compound, symmetry, theory, result
hexagonal FrMgBr3, P6_3/mmc, r²SCAN+rVV10, computed minimum vertical gap between the valence and conduction bands 4.79 eV; bandgap calculated with spin–orbit coupling (SOC) 4.77 eV; computed lowest direct bandgap including spin-orbit interaction 4.77 eV
monoclinic ordered LiSn0.5Si0.5S2, Cm, HSE06 hybrid DFT, computed minimum vertical gap between the valence and conduction bands 2.92 eV; bandgap calculated with spin–orbit coupling (SOC) 2.69 eV; computed lowest direct bandgap including spin-orbit interaction 2.75 eV
tetragonal BiZnO2F, P4mm, HSE06 hybrid DFT, computed minimum vertical gap between the valence and conduction bands 3.87 eV; bandgap calculated with spin–orbit coupling (SOC) 2.40 eV; computed lowest direct bandgap including spin-orbit interaction 3.55 eV
monoclinic MnSiF6, P2_1/c, HSE06 hybrid DFT, computed minimum vertical gap between the valence and conduction bands 6.83 eV
Ag2PdGaF6, P-1, HSE06 hybrid DFT, computed minimum vertical gap between the valence and conduction bands 2.38 eV
monoclinic Na6HCl5, C2/m, HSE06 hybrid DFT, computed minimum vertical gap between the valence and conduction bands 6.07 eV; bandgap calculated with spin–orbit coupling (SOC) 5.87 eV
rhombohedral SrFeSn(PO4)3, R-3, HSE06 hybrid DFT, computed minimum vertical gap between the valence and conduction bands 4.32 eV; bandgap calculated with spin–orbit coupling (SOC) 4.28 eV
orthorhombic NbMoS4, Cmm2, HSE06 hybrid DFT, computed minimum vertical gap between the valence and conduction bands 0.75 eV
cubic LiHfNiGa, F-43m, HSE06 hybrid DFT, computed minimum vertical gap between the valence and conduction bands 1.68 eV; bandgap calculated with spin–orbit coupling (SOC) 1.03 eV; computed lowest direct bandgap including spin-orbit interaction 1.62 eV
cubic Tl2HfCl6, Fm-3m, HSE06 hybrid DFT, computed minimum vertical gap between the valence and conduction bands 5.25 eV; bandgap calculated with spin–orbit coupling (SOC) 4.90 eV; computed lowest direct bandgap including spin-orbit interaction 4.97 eV
monoclinic K2TiF8, C2/m, HSE06 hybrid DFT, computed minimum vertical gap between the valence and conduction bands 5.83 eV; bandgap calculated with spin–orbit coupling (SOC) 5.82 eV
trigonal Ti3SeBr7, P3, r²SCAN+U+rVV10, computed minimum vertical gap between the valence and conduction bands 1.52 eV
monoclinic RbKAgBr3, P2_1/m, HSE06 hybrid DFT, computed minimum vertical gap between the valence and conduction bands 3.78 eV; bandgap calculated with spin–orbit coupling (SOC) 3.69 eV
monoclinic RbTl3F6, P2_1/c, r2SCAN meta-GGA, computed minimum vertical gap between the valence and conduction bands 3.44 eV; bandgap calculated with spin–orbit coupling (SOC) 3.39 eV
Cu3InTiTe4, P21/m, r²SCAN+rVV10, computed minimum vertical gap between the valence and conduction bands 0.91 eV; bandgap calculated with spin–orbit coupling (SOC) 0.51 eV
rhombohedral MgCrTi(PO4)3, R3c, HSE06 hybrid DFT, computed minimum vertical gap between the valence and conduction bands 3.85 eV